Task: estimate the PET-OMat-S (machine-learned potential) result for Co3NiSi8 in Pm-3m, No. 221 (+2% uniaxial strain parallel to [110]).
Answer: elastic strain energy 2.700 meV/atom and uniaxial stress (tension positive) 3.401 GPa

Task: estimate the PET-MAD-S 1.6 (machine-learned potential) result for Ga4Br7 in R-3m (-0.75% biaxial strain in the (0001) plane).
Answer: elastic strain energy 0.385 meV/atom and mean in-plane stress σ∥ (positive = tensile) -0.272 GPa

Task: estimate the LDA result for Ga3AlAs4 in P3m1 (+3.6% uniaxial strain along [0001]).
Answer: elastic strain energy 12.91 meV/atom and uniaxial stress (tension positive) 5.094 GPa

Task: estimate the SevenNet-0 (machine-learned potential) result for a sheet of BiSb3Se6 (+0.75% biaxial strain in its plane).
Answer: elastic strain energy 0.506 meV/atom and average in-plane stress σ2D (+ tensile, − compressive) 0.361 N/m

Task: estimate the PET-MAD-S 1.6+D3(BJ) (machine-learned potential) result for W4S3Se5 in P3m1, No. 156 (-1% equibiaxial strain in (0001)).
Answer: elastic strain energy 3.372 meV/atom and mean in-plane stress σ∥ (positive = tensile) -2.720 GPa

Q: What does Stillinger-Weber (force field) give for wurtzite ZnSe (+1% strain along the [0001] axis, no transverse cell relaxation)?
A: The elastic strain energy is 0.740 meV/atom and the uniaxial stress (tension positive) is 1.050 GPa.

Task: estimate the PBEsol result for Ba3SrNb2O9 in P-3m1, No. 164 (-2% uniaxial strain parallel to [0001]).
Answer: elastic strain energy 1.496 meV/atom and uniaxial stress (tension positive) -1.405 GPa

Task: estimate the PBEsol result for MgZnO2 in P3m1, No. 156 ((0001) in-plane biaxial strain of +1.5%, no out-of-plane cell relaxation).
Answer: elastic strain energy 4.711 meV/atom and mean in-plane stress σ∥ (positive = tensile) 4.420 GPa

Task: estimate the non-SCC DFTB+LJ (tight binding) result for a 2D sheet of BN (uniaxially strained by +1.2% along a shortest lattice vector).
Answer: elastic strain energy 3.347 meV/atom and in-plane uniaxial stress (+ tensile, − compressive) 3.205 N/m

Task: estimate the SevenNet-0+D3(BJ) (machine-learned potential) result for Ga2TeSe in R3m, No. 160 (-2% equibiaxial strain in (0001)).
Answer: elastic strain energy 5.195 meV/atom and mean in-plane stress σ∥ (positive = tensile) -1.579 GPa

Task: estimate the PET-OMat-S (machine-learned potential) result for In4Ga2P3As3 in Cm, No. 8 (+2% strain along the [001] axis, no transverse cell relaxation).
Answer: elastic strain energy 2.787 meV/atom and uniaxial stress (tension positive) 1.685 GPa

Task: estimate the PBEsol result for Fe2C in Pnnm, No. 58 ((100) in-plane biaxial strain of +3%, no out-of-plane cell relaxation) (remark: doubtful).
Answer: elastic strain energy 25.16 meV/atom